Compound; Space group; System; Method; Remark; Result; observed
grattarolaite (Fe3O3(PO4)); -; -; r2SCAN+U; -; specific heat cv at 298 K 0.618 J g⁻¹ K⁻¹; -
Cu3 Nb2 O8; No. 2; absolute temperature 600 K; DFT (r2SCAN); -; "lattice contribution to the thermal conductivity 3.7 W/(m K); kL (no isotope scattering) 3.8 W/(m K); κL at 100 nm grain size 3.1 W/(m K); phonon thermal diffusivity 1.1 mm²/s; volumetric heat capacity at constant volume 3.34 MJ/(m³ K); heat-capacity-weighted anharmonic linewidth-to-frequency ratio in percent 5.2"; -
La4 Ni2 Rh1; No. 43; -; DFT (r2SCAN); -; maximum phonon energy 17 meV; -
Al1 Ga1 Se3 Te1 Zn1; No. 1; positive charge carriers (holes); HSE06 with spin–orbit coupling; -; "thermoelectric power at room temperature and a carrier density of 1e+18 cm⁻³ 446 uV/K; thermoelectric power at room temperature and a carrier density of 1e+19 cm⁻³ 257 uV/K; thermoelectric power at room temperature and a carrier density of 1e+20 cm⁻³ 118 uV/K; thermoelectric power at room temperature and a carrier density of 1e+21 cm⁻³ 57 uV/K"; -
Be1 Hg1 S2; No. 122; -; DFT (r2SCAN); -; "root mean square atomic displacement (Hg, ∥ c, 298 K) 0.151 Å; rms thermal displacement of Hg atoms normal to the c axis at 298 K 0.124 Å; root mean square atomic displacement (Be, ∥ c, 298 K) 0.099 Å; rms thermal displacement of Be atoms normal to the c axis at 298 K 0.098 Å; root mean square atomic displacement (S, ∥ c, 298 K) 0.095 Å; rms thermal displacement of S atoms normal to the c axis at 298 K 0.089 Å"; -
In7 Te10; No. 155; positive charge carriers (holes); r2SCAN with spin–orbit coupling; The undoped crystal's own electrons and holes change the coefficient by 10 μV/K or more up to 10¹⁸ per cm³ at 900 K, and the second set's often at heavier doping and lower temperature too. Those values hang on the gap, and on giving electrons and holes the same relaxation time. r2SCAN usually makes a gap too narrow. In the DFT code and without spin-orbit coupling, HSE06 gives these bands a gap of 1.72 eV; "thermoelectric power at 600 K and a carrier density of 1e+18 cm⁻³ 648 uV/K; thermoelectric power at 600 K and a carrier density of 1e+19 cm⁻³ 450 uV/K; thermoelectric power at 600 K and a carrier density of 1e+20 cm⁻³ 251 uV/K; thermoelectric power at 600 K and a carrier density of 1e+21 cm⁻³ 36 uV/K"; -
Ga5 Pd1; No. 140; -; DFT (r2SCAN); -; "TCR at room temperature 0.35 % per K; volume resistivity at 77 K 4.4 uOhm cm; electrical resistivity ρ at room temperature of a 8 nm wire oriented along the most favourable of the three axes 17 uOhm cm; 300 K current-weighted mean free path of conduction electrons 8.8 nm; Drude relaxation time at room temperature 8.5 fs; electronic heat conductivity λe at room temperature by the Wiedemann–Franz–Lorenz law 33 W/(m K)"; -
Ni9Ge2S2; I-4m2; -; DFT (r2SCAN); -; "critical temperature Tc (Coulomb pseudopotential μ* = 0.10) 0.19 K; critical temperature Tc (Coulomb pseudopotential μ* = 0.16) 0.00 K"; -
BaGeSiS4; P21/m; -; r2SCAN+rVV10; -; "avg. on-site spring constant k of Ba 64 N/m; avg. on-site spring constant k of Ge 125 N/m; avg. on-site spring constant k of Si 309 N/m; avg. on-site spring constant k of S 140 N/m"; -
Ba1 O6 Pd1 Te1; No. 149; absolute temperature 300 K; DFT (r2SCAN); -; "cutoff frequency for 50% of the phonon heat transport 72 cm^-1; cutoff frequency for 90% of the phonon heat transport 250 cm^-1"; -
valentinite (Sb2O3); -; positive charge carriers (holes); r2SCAN with spin–orbit coupling; -; "thermoelectric power at room temperature and a carrier density of 1e+18 cm⁻³ 511 uV/K; thermoelectric power at room temperature and a carrier density of 1e+19 cm⁻³ 316 uV/K; thermoelectric power at room temperature and a carrier density of 1e+20 cm⁻³ 142 uV/K; thermoelectric power at room temperature and a carrier density of 1e+21 cm⁻³ 60 uV/K"; -
O10 Sn2 Ti3; No. 35; -; DFT (r2SCAN); -; highest frozen-ion linear electro-optic coefficient 0.19 pm/V; -
Nd2 O2 S1; No. 164; -; DFT (r2SCAN); 4f levels left out; "E above hull 0.0 meV per atom; theoretical density 6.27 g cm⁻³"; density 6.47 g/cm³ (X-ray)
Ca1 Lu2 O4; No. 62; absolute temperature 300 K; DFT (r2SCAN); -; "median mean free path of heat-carrying phonons 16 nm; v_median of heat-carrying phonons 2.6 km/s; median relaxation time τ of the heat carriers 4.6 ps"; -
Ge1 In1 Te3; No. 162; absolute temperature 300 K; r2SCAN+rVV10; -; "median phonon group velocity (heat-carrying modes, minimum-κ direction) 1.1 km/s; median heat-carrier lifetime in the least thermally conductive direction 48 ps"; -
β-YbBO3; -; absolute temperature 300 K; DFT (r2SCAN); -; "phonon frequency at 50% of cumulative κ_lat (grain size 100 nm) 78 cm^-1; phonon frequency at 90% of cumulative κ_lat (grain size 100 nm) 181 cm^-1"; -